{"formula": "tetragonal SRO", "sg": "I4/mcm, tetragonal", "case": "substitutional Lu on the Ru site (Lu_Ru), 1-in-8 replacement", "xc": "r²SCAN", "electronic DOS in a window of about ±0.4 eV centered on the Fermi energy [states/eV per atom]": 0.217, "spin polarization near the Fermi level [%]": -81.47, "total spin magnetic moment of the cell [μB]": 15, "maximum local spin moment [μB]": 1.482}